Task: estimate the r2SCAN result for PmLiSe2 in #166.
Answer: electron density-of-states effective mass 1.1 m_0, conduction-band effective DOS at 300 K 3e+19 per cm³, energy separation to the next conduction band 2.64 eV, effective mass of holes 0.74 m_0, hole density-of-states effective mass 1.5 m_0 and effective DOS Nv (T = 300 K) 4.7e+19 per cm³

Task: estimate the r2SCAN result for NdNaP4O12 in #14.
Answer: electron density-of-states effective mass 0.65 m_0, conduction-band effective DOS at 300 K 1.3e+19 per cm³, energy separation to the next conduction band 0.30 eV, effective mass of holes 9.3 m_0, hole density-of-states effective mass 11 m_0 and effective DOS Nv (T = 300 K) 9e+20 per cm³

Q: What does r2SCAN+rVV10 give for GaC4N2H4I3 in P-1?
A: The electron density-of-states effective mass is 10 m_0, the conduction-band effective DOS at 300 K is 8.1e+20 per cm³, the energy separation to the next conduction band is 0.00 eV, the effective mass of holes is 2.4 m_0, the hole density-of-states effective mass is 4.6 m_0 and the effective DOS Nv (T = 300 K) is 2.5e+20 per cm³.

Task: estimate the r2SCAN+rVV10 result for PdNaKCl6 in #149.
Answer: electron density-of-states effective mass 10 m_0, conduction-band effective DOS at 300 K 8.5e+20 per cm³, energy separation to the next conduction band 0.04 eV, effective mass of holes 6.0 m_0, hole density-of-states effective mass 10 m_0 and effective DOS Nv (T = 300 K) 8e+20 per cm³

Task: estimate the r2SCAN+U result for LiNiScF6 in P42nm.
Answer: electron density-of-states effective mass 3.9 m_0, conduction-band effective DOS at 300 K 1.9e+20 per cm³, CB1–CB2 separation within the CBM spin channel 0.00 eV, energy distance to the bottom of the conduction band of opposite spin 0.80 eV, effective mass of holes 31 m_0 and hole density-of-states effective mass 18 m_0

Task: estimate the r2SCAN result for ordered Mg0.5Zn0.5Se0.5S0.5 in #160.
Answer: electron density-of-states effective mass 0.18 m_0, conduction-band effective DOS at 300 K 2e+18 per cm³, energy separation to the next conduction band 1.58 eV, effective mass of holes 0.78 m_0, hole density-of-states effective mass 2.1 m_0 and effective DOS Nv (T = 300 K) 7.4e+19 per cm³

Q: What does r2SCAN+rVV10 give for PtK2Br4 in #123?
A: The electron density-of-states effective mass is 1.0 m_0, the conduction-band effective DOS at 300 K is 2.5e+19 per cm³, the energy separation to the next conduction band is 3.71 eV, the effective mass of holes is 4.0 m_0, the hole density-of-states effective mass is 6.9 m_0 and the effective DOS Nv (T = 300 K) is 4.6e+20 per cm³.

Task: estimate the r2SCAN+U result for FeP2O7 in #12.
Answer: electron density-of-states effective mass 19 m_0, conduction-band effective DOS at 300 K 2e+21 per cm³, CB1–CB2 separation within the CBM spin channel 0.04 eV, effective mass of holes 2.6 m_0, hole density-of-states effective mass 3.6 m_0 and effective DOS Nv (T = 300 K) 1.7e+20 per cm³

Task: estimate the r2SCAN+rVV10 result for Ca3As2P in #189.
Answer: electron density-of-states effective mass 0.71 m_0, conduction-band effective DOS at 300 K 1.5e+19 per cm³, energy separation to the next conduction band 0.32 eV, effective mass of holes 0.52 m_0, hole density-of-states effective mass 0.82 m_0 and effective DOS Nv (T = 300 K) 1.9e+19 per cm³

Task: estimate the r2SCAN+rVV10 result for DyNd2Na3Te6 in #12.
Answer: electron density-of-states effective mass 1.2 m_0, conduction-band effective DOS at 300 K 3.3e+19 per cm³, energy separation to the next conduction band 0.27 eV, effective mass of holes 0.58 m_0, hole density-of-states effective mass 1.1 m_0 and effective DOS Nv (T = 300 K) 2.9e+19 per cm³

Task: estimate the r2SCAN result for TiMg2Y3S8 in #166.
Answer: electron density-of-states effective mass 0.99 m_0, conduction-band effective DOS at 300 K 2.5e+19 per cm³, CB1–CB2 separation within the CBM spin channel 0.00 eV, energy distance to the bottom of the conduction band of opposite spin 0.40 eV, effective mass of holes 6.0 m_0 and hole density-of-states effective mass 7.4 m_0

Q: What does r2SCAN+rVV10 give for C4H6N2O in #43?
A: The electron density-of-states effective mass is 11 m_0, the conduction-band effective DOS at 300 K is 8.9e+20 per cm³, the energy separation to the next conduction band is 0.00 eV, the effective mass of holes is 2.9 m_0, the hole density-of-states effective mass is 2.8 m_0 and the effective DOS Nv (T = 300 K) is 1.2e+20 per cm³.

Q: What does r2SCAN give for CaAgInF6 in P42nm?
A: The electron density-of-states effective mass is 0.56 m_0, the conduction-band effective DOS at 300 K is 1e+19 per cm³, the energy separation to the next conduction band is 1.22 eV, the effective mass of holes is 5.1 m_0, the hole density-of-states effective mass is 22 m_0 and the effective DOS Nv (T = 300 K) is 2.7e+21 per cm³.

Q: What does r2SCAN give for LaYSb2O8 in I-4?
A: The electron density-of-states effective mass is 0.46 m_0, the conduction-band effective DOS at 300 K is 7.8e+18 per cm³, the energy separation to the next conduction band is 1.92 eV, the effective mass of holes is 5.5 m_0, the hole density-of-states effective mass is 12 m_0 and the effective DOS Nv (T = 300 K) is 1e+21 per cm³.

Q: What does r2SCAN+rVV10 give for Cs3I2Cl in P-3m1?
A: The electron density-of-states effective mass is 0.37 m_0, the conduction-band effective DOS at 300 K is 5.7e+18 per cm³, the energy separation to the next conduction band is 1.14 eV, the effective mass of holes is 4.9 m_0, the hole density-of-states effective mass is 6.7 m_0 and the effective DOS Nv (T = 300 K) is 4.4e+20 per cm³.

Q: What does r2SCAN give for InMnY3S7 in #173?
A: The electron density-of-states effective mass is 3.4 m_0, the conduction-band effective DOS at 300 K is 1.6e+20 per cm³, the CB1–CB2 separation within the CBM spin channel is 0.00 eV, the effective mass of holes is 3.2 m_0, the hole density-of-states effective mass is 4.7 m_0 and the effective DOS Nv (T = 300 K) is 2.6e+20 per cm³.

Q: What does r2SCAN give for Eu7H12Cl2 in P-6?
A: The electron density-of-states effective mass is 3.1 m_0, the conduction-band effective DOS at 300 K is 1.4e+20 per cm³, the CB1–CB2 separation within the CBM spin channel is 0.03 eV, the energy distance to the bottom of the conduction band of opposite spin is 0.65 eV, the hole density-of-states effective mass is 49 m_0 and the effective DOS Nv (T = 300 K) is 8.7e+21 per cm³.

Task: estimate the r2SCAN+rVV10 result for C15H14O2 in #2.
Answer: electron density-of-states effective mass 9.6 m_0, conduction-band effective DOS at 300 K 7.5e+20 per cm³, energy separation to the next conduction band 0.08 eV, effective mass of holes 15 m_0, hole density-of-states effective mass 11 m_0 and effective DOS Nv (T = 300 K) 9.5e+20 per cm³

Q: What does r2SCAN+U give for CaV2O9P2 in #62?
A: The electron density-of-states effective mass is 15 m_0, the conduction-band effective DOS at 300 K is 1.4e+21 per cm³, the CB1–CB2 separation within the CBM spin channel is 0.00 eV, the energy distance to the bottom of the conduction band of opposite spin is 1.24 eV, the effective mass of holes is 4.3 m_0 and the hole density-of-states effective mass is 3.5 m_0.

Q: What does r2SCAN+U give for Rb(UO2)2(C2O4)2(OH)·2H2O in #11?
A: The electron density-of-states effective mass is 45 m_0, the conduction-band effective DOS at 300 K is 7.6e+21 per cm³, the energy separation to the next conduction band is 0.00 eV, the effective mass of holes is 3.8 m_0, the hole density-of-states effective mass is 8.3 m_0 and the effective DOS Nv (T = 300 K) is 6e+20 per cm³.

Task: estimate the r2SCAN result for WBa3N4 in #62.
Answer: electron density-of-states effective mass 1.9 m_0, conduction-band effective DOS at 300 K 6.7e+19 per cm³, energy separation to the next conduction band 0.00 eV, effective mass of holes 3.4 m_0, hole density-of-states effective mass 4.7 m_0 and effective DOS Nv (T = 300 K) 2.6e+20 per cm³

Task: estimate the r2SCAN+U result for Sn2CeNaBr8 in #10.
Answer: electron density-of-states effective mass 15 m_0, conduction-band effective DOS at 300 K 1.5e+21 per cm³, CB1–CB2 separation within the CBM spin channel 0.00 eV, energy distance to the bottom of the conduction band of opposite spin 0.72 eV, hole density-of-states effective mass 19 m_0 and effective DOS Nv (T = 300 K) 2.1e+21 per cm³

Q: What does r2SCAN give for EuSi6ON8 in #44?
A: The electron density-of-states effective mass is 0.29 m_0, the conduction-band effective DOS at 300 K is 3.9e+18 per cm³, the CB1–CB2 separation within the CBM spin channel is 0.75 eV, the energy distance to the bottom of the conduction band of opposite spin is 0.30 eV, the hole density-of-states effective mass is 35 m_0 and the effective DOS Nv (T = 300 K) is 5.1e+21 per cm³.

Q: What does r2SCAN+U give for ScNiF6 in #148?
A: The electron density-of-states effective mass is 12 m_0, the conduction-band effective DOS at 300 K is 1e+21 per cm³, the CB1–CB2 separation within the CBM spin channel is 1.50 eV, the effective mass of holes is 5.0 m_0, the hole density-of-states effective mass is 9.2 m_0 and the effective DOS Nv (T = 300 K) is 7.1e+20 per cm³.

Task: estimate the r2SCAN result for InK6F12 in #148.
Answer: electron density-of-states effective mass 6.0 m_0, conduction-band effective DOS at 300 K 3.7e+20 per cm³, CB1–CB2 separation within the CBM spin channel 0.00 eV, energy distance to the bottom of the conduction band of opposite spin 4.87 eV, effective mass of holes 26 m_0 and hole density-of-states effective mass 23 m_0

Task: estimate the r2SCAN result for VAlMgS4 in #74.
Answer: electron density-of-states effective mass 1.3 m_0, conduction-band effective DOS at 300 K 3.9e+19 per cm³, CB1–CB2 separation within the CBM spin channel 0.81 eV, effective mass of holes 4.3 m_0, hole density-of-states effective mass 6.5 m_0 and effective DOS Nv (T = 300 K) 4.2e+20 per cm³

Q: What does r2SCAN+rVV10 give for PdN2F3 in C2/m?
A: The electron density-of-states effective mass is 5.7 m_0, the conduction-band effective DOS at 300 K is 3.4e+20 per cm³, the CB1–CB2 separation within the CBM spin channel is 0.30 eV, the effective mass of holes is 0.82 m_0, the hole density-of-states effective mass is 6.4 m_0 and the effective DOS Nv (T = 300 K) is 4e+20 per cm³.

Q: What does r2SCAN give for BiAg2F5 in #62?
A: The electron density-of-states effective mass is 2.6 m_0, the conduction-band effective DOS at 300 K is 1.1e+20 per cm³, the energy separation to the next conduction band is 0.00 eV, the effective mass of holes is 6.3 m_0, the hole density-of-states effective mass is 8.7 m_0 and the effective DOS Nv (T = 300 K) is 6.4e+20 per cm³.

Task: estimate the r2SCAN+rVV10 result for AuFr2Cl4 in #123.
Answer: electron density-of-states effective mass 20 m_0, conduction-band effective DOS at 300 K 2.2e+21 per cm³, CB1–CB2 separation within the CBM spin channel 1.78 eV, effective mass of holes 15 m_0, hole density-of-states effective mass 15 m_0 and effective DOS Nv (T = 300 K) 1.4e+21 per cm³

Q: What does r2SCAN give for LiZnF4 in P21/c?
A: The electron density-of-states effective mass is 3.5 m_0, the conduction-band effective DOS at 300 K is 1.6e+20 per cm³, the CB1–CB2 separation within the CBM spin channel is 0.03 eV, the effective mass of holes is 3.7 m_0, the hole density-of-states effective mass is 2.5 m_0 and the effective DOS Nv (T = 300 K) is 1e+20 per cm³.

Task: estimate the r2SCAN result for CsCuGaF6 in Imma.
Answer: electron density-of-states effective mass 10 m_0, conduction-band effective DOS at 300 K 8.4e+20 per cm³, CB1–CB2 separation within the CBM spin channel 2.98 eV, effective mass of holes 24 m_0, hole density-of-states effective mass 13 m_0 and effective DOS Nv (T = 300 K) 1.1e+21 per cm³

Task: estimate the r2SCAN+rVV10 result for C8H24F6N7NiP in P-1.
Answer: electron density-of-states effective mass 11 m_0, conduction-band effective DOS at 300 K 9.2e+20 per cm³, CB1–CB2 separation within the CBM spin channel 0.53 eV, hole density-of-states effective mass 19 m_0, effective DOS Nv (T = 300 K) 2e+21 per cm³ and energy offset ΔE to the next same-spin valence band 0.22 eV